Compound	Space group	System	Functional	Remark	Polycrystalline transverse sound velocity [km/s]	Debye temperature (elastic) [K]
NbMoGa6	P4/mmm	on the lattice of NbMoAl6	DFT (r2SCAN)	-	3.245	431.7
Ni9AuSn2	P4/mmm	-	DFT (PBEsol)	-	2.636	381.0
CdMg3O4	Pmm2	-	DFT (PBEsol)	-	3.055	436.7
BiSbSe3	Cm	-	MACE-MPA-0 (machine-learned potential)	-	1.216	127.3
CdHgZn2S4	Aem2	-	PET-OMAD-S (machine-learned potential)	-	2.113	252.5
ScIrFeB2	I-4m2	-	DFT (r2SCAN)	-	3.558	523.5
CdSnAsP	P1	-	PET-OMat-S (machine-learned potential)	-	2.223	243.4
CrPt	Pmma	-	DFT (r2SCAN)	not the ground state; doubtful	3.013	423.0
MnCrP2	P63/mmc	on the lattice of MnWP2	DFT (PBEsol)	-	4.040	560.8
Si3CS8	C2	-	DFT (r2SCAN)	-	2.585	295.8
NaIn2Br3	Immm	-	GAM	-	1.144	115.2
InAl5As3Sb3	P3m1	-	DFT (PBEsol)	-	2.681	296.4